Calculated properties

Calculations on Ca5Ir3S6O6 in P-62m with vdW-DF-cx (remark: doubtful: it includes the strain energy of another functional's geometry) yield an energy of mixing from Ca5Ir3O12 and Ca5Ir3S12 in the P-62m structure of 311.3 meV/atom.